optB88-vdW predicts that tetragonal V5Ge3 in I4/mcm has a formation energy from the elements of -0.33 eV/atom. Experiment gives it a formation enthalpy of -331.8 kJ/mol (tetragonal, 298 K).
RPA predicts that C15 Laves phase CeIr2 (on the r2SCAN structure) has a formation energy from the elements of -0.79 eV/atom.
hybrid DFT (HSE06) predicts that CuInTe2 in I-42d has a formation energy from the elements of -0.43 eV/atom. In experiments on it, the formation enthalpy is -107.1 kJ/mol.
vdW-DF-cx gives monoclinic HfB2O5 in P21/c a formation energy from the elements of -2.94 eV/atom.